HSE06 predicts that NaSbSe2 (space group R-3m) (on the lattice of NaGdSe2) has a calculated energy gap of 1.03 eV. Experiment gives unstrained NaSbSe2 (Fm-3m) a band gap of 1.3 eV (298 K, approximate).